Co1 Fe1 Si2 Y1 (space group I-4m2, #119) by r2SCAN meta-GGA → Curie temperature 121 K, mean field temperature 294 K, Curie Weiss temperature -608 K
Ba5 P3 (space group P6_3/mcm, #193) by HSE06 hybrid DFT → theoretical band gap 0.77 eV
spinel Er2CdS4 by r2SCAN0 → formation energy -2.06 eV per atom
Cs1 Mn1 N2 (space group Cmce, #64) by r2SCAN + SOC → magnetic anisotropy constant 0.056 MJ/m³, magnetic anisotropy energy 0.026 meV per magnetic atom
Ni4 Pt1 Y1 (space group Cmmm, #65) by r2SCAN + SOC → orbital moments (spins along c, Y) -0.004 μB, orbital moments (spins along a, Y) -0.004 μB
C2 Fe1 Ga1 V4 (space group P-6m2, #187) by r2SCAN + SOC → orbital moments (spins along c, Fe) 0.040 μB
Sr6PdN (space group C2/m) by r2SCAN+rVV10 → resistivity times mean free path along worst axis 58.8 ×10⁻¹⁶ Ω m²
Ba4 P1 S2 (space group Cmcm, #63) by r2SCAN+rVV10 → nearest neighbours (Ba–S) 3.09 Å, nearest neighbours (Ba–P) 3.25 Å
Ba5SrTe6 (space group C2/m) by HSE06 + SOC → undoped Seebeck coefficient (best conducting, 900 K) -328 μV/K, undoped Seebeck coefficient (second, 900 K) -317 μV/K, undoped Seebeck coefficient (third, 900 K) -288 μV/K
Fe1 Lu6 Sb2 (space group P-62m, #189) by r2SCAN + SOC → magnetic anisotropy constant 0.73 MJ/m³, magnetic anisotropy energy 1.0 meV per magnetic atom
Co3Pd (space group I4/mmm) by r2SCAN + SOC → magnetic anisotropy constant -0.39 MJ/m³, magnetic anisotropy energy -0.039 meV per magnetic atom
Bi4 S7 Sn1 (space group P-3m1, #164) by r2SCAN + SOC (remark: The undoped crystal's own electrons and holes change the coefficient by 10 μV/K or more up to 10¹⁸ per cm³ at 300 K, up to 10²⁰ at 600 K and up to 10²⁰ at 900 K, and the second set's often at heavier doping and lower temperature too. Those values, of which some even have their sign reversed, hang on the gap, and on giving electrons and holes the same relaxation time. r2SCAN usually makes a gap too narrow. HSE06 gives these bands a gap of 0.50 eV) → undoped conductivity over relaxation time (c, 300 K) 0.0051 ×10¹⁸ per Ω m s, undoped conductivity over relaxation time (c, 600 K) 0.063 ×10¹⁸ per Ω m s
Pb2 Pt3 Tl1 Yb3 (space group Amm2, #38) by r2SCAN meta-GGA → states at Fermi level with spin-orbit coupling 1.58 per eV per atom
Ca2 Ge3 Ni4 Ru1 (space group P-4m2, #115) by r2SCAN + SOC → orbital moments (spins along c, Ru) 0.031 μB, orbital moments (spins along a, Ru) 0.042 μB
Cu1 Mo1 O6 Te1 (space group P2_12_12, #18) by r2SCAN+rVV10 → rms displacement along one axis at 298 K (Cu) 0.084 Å, rms displacement along one axis at 298 K (Mo) 0.085 Å, rms displacement along one axis at 298 K (Te) 0.076 Å, rms displacement along one axis at 298 K (O) 0.105 Å
Au1 Rh3 Zn4 (space group Pmmm, #47), 197Au Mössbauer spectrum by r2SCAN meta-GGA → quadrupole splitting (Au) 2.35 mm/s, field gradient Vzz (Au) 21.9 ×10²¹ V/m², field gradient's asymmetry (Au) 0.27
Au1 C1 Sc3 (space group I4/mcm, #140) by r2SCAN meta-GGA → field gradient Vzz (Au) -5.37 ×10²¹ V/m², field gradient's asymmetry (Au) 0.00, quadrupole coupling size (Au) 71.0 MHz, highest NQR line (Au) 35.5 MHz
In8 Mg1 (space group I4/mmm, #139) by r2SCAN meta-GGA → energy above hull 24 meV/atom
Au2 Ba1 In2 Sr1 (space group P-3m1, #164), 197Au Mössbauer spectrum by r2SCAN meta-GGA → quadrupole splitting (Au) 3.10 mm/s, field gradient Vzz (Au) 29.2 ×10²¹ V/m², field gradient's asymmetry (Au) 0.00
TiF2 (titanium difluoride) (space group Pc, #7) by r2SCAN+U+rVV10 shifted to the HSE06 gap → refractive index at long wavelengths 2.27, electronic permittivity 5.38, refractive index at 589 nm 2.88, birefringence at long wavelengths 1.179, birefringence at 589 nm 2.079, onset of direct absorption at 1 per μm 1.83 eV
Co1 Fe1 O6 Y2 (space group C2/m, #12) by r2SCAN+U → bulk modulus 187 GPa
Ag2 Cr2 P1 S6 (space group C2/m, #12) by r2SCAN + SOC → orbital moments (spins along b, Cr) -0.018 μB, orbital moments (spins along [1 0 −0.12], Cr) -0.016 μB
chalcopyrite CuGaSe2 (space group I-42d), on the r2SCAN structure by G0W0@PBE → theoretical least direct gap 1.10 eV; vs experimental value: band gap 1.67 eV (chalcopyrite)
Ca2CoRhN2 (space group Pmmm) by r2SCAN + SOC → magnetic anisotropy constant 0.20 MJ/m³, magnetic anisotropy energy 0.12 meV per magnetic atom